At the TASK on r2SCAN geometries level, ZnO (P63mc) at a doping level of 2.6×10²¹ cm⁻³ (6.25% substitution of Zn by Mn) (periodic array of neutral dopants, at the undoped r2SCAN lattice, no spin-orbit coupling) (remark: not checked against measurements; one dopant per cell can't show mixed charge states) shows a number of free carriers per dopant in the host's bands of 0.00.